DFT results

rhombohedral ordered AlIn0.5Ga0.5O3 (#146), +2% biaxial strain in the (0001) plane; SevenNet-0 (machine-learned potential); strain energy per atom: 10.27 meV/atom; average in-plane stress (tensile positive): 8.070 GPa
trigonal GaAl2PAs2 (#156), -0.5% uniaxial strain along [0001]; PBEsol; volume: 22 A^3/atom
MgV2O4 (I41/amd), +1% biaxial strain in the (001) plane, other dimensions held; PBEsol; average nearest-neighbor distance ⟨d_NN⟩: 1.972 angstrom; shortest V nearest-neighbour distance: 2.008 angstrom; distance from V to its farthest first-shell neighbor: 2.031 angstrom
hexagonal close-packed aluminum, +4.5% shear strain between [1-100] and [11-20]; LDA; theoretical bandgap energy: 0.0 eV [lab value: unstrained Al (Fm-3m): band gap = 0 eV (a metal, no gap)]
fluorite-type tin dioxide (#225), on the lattice of ZrO2; LDA (VWN); theoretical bandgap energy: 0.2 eV [lab value: unstrained SnO2 (P42/mnm): band gap = 3.54 eV]
monoclinic VHf2TaO8 (vanadium hafnium tantalum oxide) (#10); SevenNet-l3i5 (machine-learned potential); volume: 12 A^3/atom
monoclinic CrF2 (chromium(II) fluoride) (#14), +1.2% biaxial strain in the (100) plane; PBE+D3(BJ); softest optical mode frequency at q = 0 (negative if unstable): 54.35 cm-1
NbReS4 (P-6m2); PET-OMat-S (machine-learned potential) (remark: doubtful: it includes the strain energy of another functional's geometry); formation energy per atom: -0.6 eV/atom
IrPtGeSi (Pm), +1.5% biaxial strain in the (001) plane; PBE; length of lattice vector a: 5.624 angstrom; b-axis length: 3.694 angstrom; c-axis length: 6.124 angstrom; density ρ: 12.74 g cm⁻³; average nearest-neighbor distance ⟨d_NN⟩: 2.445 angstrom; shortest Si nearest-neighbour distance: 2.414 angstrom
trigonal Fe3Co4Ni2Si3 (iron cobalt nickel silicide) (#164), -1% biaxial strain in the (0001) plane; PBE; length of lattice vector a: 3.933 angstrom; c-axis length: 9.883 angstrom; density ρ: 7.586 g cm⁻³; average nearest-neighbor distance ⟨d_NN⟩: 2.397 angstrom; shortest Si nearest-neighbour distance: 2.384 angstrom; distance from Si to its farthest first-shell neighbor: 2.827 angstrom
cubic intermetallic TiLi2Al (#225); PET-OMat-S (machine-learned potential); softest optical mode frequency at q = 0 (negative if unstable): 225.8 cm-1
tetragonal CoNiSi4 (cobalt nickel silicide) (#123), +3% biaxial strain in the (001) plane, other dimensions held; GFN1-xTB (tight binding); strain energy per atom: 19.73 meV/atom; average in-plane stress (tensile positive): 6.791 GPa
monoclinic Sc4InAlN6 (scandium indium aluminum nitride) (#12), +1% uniaxial strain along [001]; r2SCAN; softest optical mode frequency at q = 0 (negative if unstable): 137.9 cm-1; average high-frequency dielectric constant: 8.138; isotropically averaged refractive index n(λ → ∞): 2.853
BiSb3S3Te3, sheet; PBE (remark: doubtful); ionization energy: 5.0 eV
rhombohedral intermetallic Ni3Cu3Al2 (#160), at 3 GPa; r2SCAN; mean density of states in a window of roughly ±0.2 eV centred on E_F: 0.481 states/eV per atom
tetragonal BaMnSb2 (barium manganese antimonide) (#139); r2SCAN (remark: doubtful: it includes the strain energy of another functional's geometry); formation energy per atom: -0.8 eV/atom
monoclinic Ta2As3 (tantalum arsenide) (#12); PBEsol; formation energy per atom: -0.4 eV/atom
cubic BaSb2 (barium antimonide) (#205); PBEsol; formation energy per atom: -0.3 eV/atom
hexagonal intermetallic Ru3Pt (#187), -1.5% biaxial strain in the (0001) plane, other dimensions held; revPBE; theoretical bandgap energy: 0.0 eV
SiGe5Sb8 (Pm); r2SCAN; volume: 31 A^3/atom
HfNb4N5 (I4/mmm), at 3 GPa; PBE; length of lattice vector a: 3.114 angstrom; c-axis length: 22.52 angstrom; density ρ: 9.436 g cm⁻³; average nearest-neighbor distance ⟨d_NN⟩: 2.197 angstrom
rhombohedral AgInSTe (#160); LDA (remark: doubtful: it includes the strain energy of another functional's geometry); formation energy per atom: -0.3 eV/atom
rhombohedral ZrNbC2 (zirconium niobium carbide) (#166); optB86b-vdW; theoretical bandgap energy: 0.0 eV
rhombohedral ordered In0.2Ga0.8P0.2Sb0.8 (#160), +3% biaxial strain in the (10-10) plane; PET-OMat-S (machine-learned potential); volume: 31 A^3/atom